Computed values

rev-vdW-DF2 gives the neutral Sb vacancy in ZrNbSb (Pnma) (simulation box of 24 atoms) a density of states within about 0.4 eV of the Fermi level of 0.626 states/eV per atom. r2SCAN meta-GGA predicts that the Ca₂O₂Cl₃(010) surface (C2/m) (8.0 Å thick film) has a surface energy of 0.41 J/m². r2SCAN+rVV10 gives Mn₇VB₈ (Cc) (dopants far apart) a density of states within about 0.4 eV of the Fermi level of 0.409 states/eV per atom, a spin polarisation near the Fermi level of 17.00 %, a net spin moment of the cell of 29.63 μB and a largest spin moment on one atom of 2.332 μB. rVV10 predicts that the neutral Ge self-interstitial in Sn₃GeO₈ (Cm) (simulation box of 36 atoms) (remark: doubtful: a label or description may not fit the structure that was computed) has a calculated widest gap near the Fermi level of 1.760 eV and a calculated gap between filled and empty levels of 0.000 eV. GGA-PBEsol predicts that Cu₂GeTe₃ (Cm) has a volume of 26.2 Å³ per atom. r2SCAN meta-GGA gives YFe2Ge2 (I4/mmm) a density of states within about 0.2 eV of the Fermi level of 0.628 states/eV per atom, a spin polarisation near the Fermi level of -35.03 % and a largest spin moment on one atom of 2.384 μB. HSE06 hybrid DFT predicts that a substitutional Al impurity at the Mn site in BaSrMnO₄ (I4mm) (1-in-4 replacement) has a calculated widest gap near the Fermi level of 1.683 eV, a calculated gap between filled and empty levels of 0.249 eV, a net spin moment of the cell of 2 μB and a largest spin moment on one atom of 2.744 μB. MACE-MPA-0 (machine-learned potential) predicts that the Mn₂Fe₃Al₃(010) surface (Immm) (3.9 Å thick film) has a surface energy of 1.82 J/m².